Simulation summary

| Crystal | Space group | Case | Functional | Remark | Conduction-band effective mass [mₑ] | measured |
|---|---|---|---|---|---|---|
| rhombohedral AgAu₃Ga₄O₈ | R-3m | - | TASK | - | 0.49 | - |
| orthorhombic Cd₆SSe₂Te₃ | Pmm2 | - | r²SCAN | - | 0.10 | - |
| hexagonal Na₃Ba₃P₂Bi | P-62m | pressure: 3 GPa | GLLB-SC | - | 0.33 | - |
| monoclinic C₁₀H₄Br₂N₄S₄ | P2₁/c | - | TM | - | 1.69 | - |
| monoclinic Na₂AuCuSe₂ | C2/m | - | LDA | doubtful: the gap is so narrow that the bands may be inverted | 0.23 | - |
| trigonal ScIn₅B₂N₈ | P3m1 | - | GGA-PBEsol | doubtful: the gap is so narrow that the bands may be inverted | 0.08 | - |
| monoclinic HfRe₂S₃Se₂Te | Cm | -2.4% isotropic strain within the (001) plane | rev-vdW-DF2 | - | 1.11 | - |
| rhombohedral KInCl₃ | R-3 | - | r²SCAN | - | 0.60 | - |
| monoclinic SnBr₂I₂ | C2/c | pressure: 1 GPa | r2SCAN+D3(BJ) | doubtful | 1.76 | - |
| triclinic Cu₂ZnCdGa₂S₆ | P1 | -1.2% isotropic strain within the (001) plane | GGA-PBEsol | - | 0.12 | - |
| B8 BaO | - | pressure: 8 GPa | LDA | - | 0.47 | BaO (phase not stated) at ambient pressure: electron mass 0.86 m_e (500 to 700 K, polaron, Hall mobility) |
| Pb4MgS5 | I4 | - | WC | - | 0.24 | - |
| orthorhombic C₆H₃I₃ | P2₁2₁2₁ | pressure: 6 GPa | rev-vdW-DF2 | - | 1.04 | - |
| monoclinic BaHfAsPO₈ | Cm | - | GGA-PBEsol | doubtful | 1.56 | - |
| CaZnAsH | R-3m | - | GGA-PBEsol | - | 0.46 | - |
| cubic CaF₂ | Fm-3m | - | HSE06 | - | 0.55 | - |